Compound & Symmetry & System & Theory & Remark & Isotropic hf interaction constant a of ⁶⁹Ga [MHz] & ⁶⁹Ga anisotropic hyperfine parameter b (A∥ = a + 2b) [MHz] \\
\hline
wurtzite GaN & P63mc & Fe on Ga's site next to interstitial Li, charge 0, spin 2, about Cs symmetry, nucleus: Ga with 4 N at 1.91 to 1.97 Å, 3.19 Å from the atom with the most spin & PBEsol on HSE06 geometries & the isotropic part lacks core polarization & 13.7 & 0.98 \\
zincblende GaP & F-43m & Cd$_{\mathrm{Ga}}$-Mg$_{\mathrm{Ga}}$ complex, charge -1, spin 1/2, about Cs symmetry, nucleus: Ga with 4 P at 2.30 to 2.37 Å, 2.3 Å from the atom with the most spin, mean of 2 alike & HSE06 & the isotropic part lacks core polarization & -46.2 & -1.22 \\
InGaZnO$_4$ & P2/m & W$_{\mathrm{In}}$-Zn$_{\mathrm{Ga}}$ complex, Ga and Zn ordered in rows, charge 0, spin 1, on the In site with 6 O at a mean 2.19 Å, about Cs symmetry, nucleus: Ga with 5 O at 1.86 to 2.16 Å, 3.6 Å from the atom with the most spin & r2SCAN on HSE06 geometries & sensitive to the k-mesh; rough, as it's sensitive to the k-mesh; the isotropic part lacks core polarization; in a test radical the isotropic part was over 25% off the all-electron value & 11.0 & 0.60 \\
β-Ga$_2$O$_3$ & C2/m & S$_{\mathrm{O}}$-Zn$_{\mathrm{Ga}}$ complex, charge 0, spin 1/2, on the Ga site with 4 O at a mean 1.84 Å and the O site with 3 Ga at a mean 1.91 Å, about Cs symmetry, nucleus: Ga with 4 O at 1.83 to 1.88 Å, 3.21 Å from the atom with the most spin, mean of 2 alike & r2SCAN on HSE06 geometries & this charge is never the stable one; the isotropic part lacks core polarization; in a test radical the isotropic part was over 25% off the all-electron value & -13.9 & 0.29 \\